First-principles data

[HSE06+D3] CO2-III (space group Cmce), at 4 GPa (remark: doubtful: two programs disagree under rVV10): harmonic average of the effective mass of holes over crystal directions = 2.174 m₀
[r²SCAN] CsKRhF₆ (space group P3m1), shear strain of +3% between the [0001] and [1-100] directions: magnetic moment = 0.1 μB per atom
[LDA] CoPd₂Zn (space group P4mm): magnetic moment = 0.4 μB per atom
[rev-vdW-DF2] GeH₃Cl (space group Cmc2₁), under 2 GPa pressure (remark: doubtful): harmonic average of the effective mass of holes over crystal directions = 1.072 m₀
[GGA-PBEsol] Zr₅Al₃ (space group I4/mcm), under uniaxial strain of -2.25% in the [001] direction (remark: doubtful: the average over energy may be far from the value at the Fermi level itself, and can even change the other way): density of states within about 0.4 eV of the Fermi energy = 1.099 states/eV per atom
[PBEsol+SOC] AlNiO₃ (space group R3c): density of states within about 0.2 eV of the Fermi energy = 0.247 states/eV per atom, maximum local spin moment = 0.731 μB, maximum absolute local orbital moment = 0.039 μB
[MS2] HfSnO₄ (space group P-4m2): harmonic average of the effective mass of holes over crystal directions = 1.610 m₀
[GGA-PBEsol] CdSnSTe (space group Cm), under 3 GPa pressure: longest S–neighbour distance in the first coordination sphere = 2.892 angstrom, change in cell volume = -4.628 %
[WC] SrCF (space group C2/m): computed bandgap = 3.3 eV
[TPSS] Ca₃Sc₃Si₂TaO₁₄ (space group P321): computed minimum direct energy gap = 4.708 eV
[GGA-PBEsol] Ca₃Sc₂Cr₂As₂O₅ (space group I4/mmm): density of states within about 0.4 eV of the Fermi energy = 0.260 states/eV per atom, maximum local spin moment = 2.315 μB
[GGA-PBEsol] CsNa2SbSe4 (space group I-42m): electron band mass = 0.72 m₀
[PBE+U] CoZn₂Se₂O₉ (space group P2₁/m): heat of formation = -1.3 eV per atom
[HSE] LiMgPtPb (space group F-43m): mean atomic volume = 18 Å³/atom
[GGA-PBEsol] Y5Ti3N8 (space group I4/mmm), C2/m order with 58% unlike pairs: mean atomic volume = 12 Å³/atom
[r²SCAN+D3(BJ)] CSe2 (space group P42/mnm) (remark: without LO-TO splitting): maximum zone-center phonon frequency (no LO-TO splitting) = 1304 cm^-1
[GGA-PBEsol] IrCo₄NiGa₂ (space group R-3m): magnetic moment = 0.8 μB per atom
[OFR2] SrHg₂Sn₂ (space group P2₁/m): heat of formation = -0.3 eV per atom
[r²SCAN] In₅N₂Sb₃ (space group Imm2), uniaxial strain ∥ [010]: +1.6%, transverse dimensions constant: computed bandgap = 0.0 eV
[BEEF-vdW] Nb₂CSe₂ (space group R-3m) (remark: doubtful: it includes the strain energy of another functional's geometry): heat of formation = -0.8 eV per atom
[GGA-PBEsol] VS (space group I41md): K0 = 187 GPa
[mBJ] HfSiO₄ (space group Cmmm), biaxially strained by -1.2% in the (010) plane: harmonic average of the effective mass of holes over crystal directions = 1.971 m₀
[GGA-PBEsol] brookite TiO₂ (space group Pbca), shear strain of +1.8% between the [001] and [100] directions: electron band mass = 1.42 m₀; vs measured: unstrained TiO2 (anatase, I41/amd): electron mass = 1 m_e (single crystal)
[r²SCAN] Bi₂Sb₄O₈BrCl (space group I4/mmm), in the unit cell of In₂Sb₄O₈BrCl: K0 = 110 GPa